DFT results

| Formula | Symmetry | Theory | Im(ñ) of the film at 193 nm | Re(ñ) of the film at 193 nm |
|---|---|---|---|---|
| Ga2Al3SeI9 | R-3 | r2SCAN with the gap of HSE06, with independent particles | 1.30 | 2.21 |